DFT results

Task: estimate the r2SCAN result for Bi$_{2}$ZnO$_{5}$ in Pbca.
Answer: rigidity modulus 42 GPa and elastic modulus (E) 111 GPa

Q: What does r2SCAN give for Co5Ir2 in C2/m?
A: The rigidity modulus is 104 GPa and the elastic modulus (E) is 270 GPa.